Computed values

- monoclinic hafnium oxide in P21/c, pair made of sulfur on the oxygen site and hydrogen at an interstitial site, charge 0, spin 1/2, on the O site with 3 Hf at a mean 2.08 Å, about C1 symmetry, nucleus: O with 3 Hf at 2.05 to 2.13 Å and 1 H at 2.20 Å, 2.2 Å from the atom with the most spin: PBEsol on HSE06 geometries (remark: this charge is never the stable one) isotropic ¹⁷O hyperfine constant A_iso -20.4 MHz, anisotropic ¹⁷O hyperfine coupling constant b (A∥ = a + 2b) -7.04 MHz, electric quadrupole interaction constant eQV_zz/h of O-17 0.87 MHz, N↑ − N↓ in the atom's Voronoi cell 0.043 electrons
- θ-alumina, pair made of silicon on the aluminum site and hydrogen at an interstitial site, charge +1, spin 1/2, on the Al site with 4 O at a mean 1.77 Å, about C1 symmetry, nucleus: O with 1 Si at 1.70 Å and 3 Al at 2.01 to 2.13 Å, 2.15 Å from the atom with the most spin: hybrid DFT (HSE06) (remark: this charge is never the stable one) isotropic ¹⁷O hyperfine constant A_iso -37.8 MHz, anisotropic ¹⁷O hyperfine coupling constant b (A∥ = a + 2b) -8.09 MHz, electric quadrupole interaction constant eQV_zz/h of O-17 -3.59 MHz, EFG asymmetry parameter η 0.14, N↑ − N↓ in the atom's Voronoi cell 0.046 electrons, s-projected spin magnetization within the atom's PAW sphere 0.004 electrons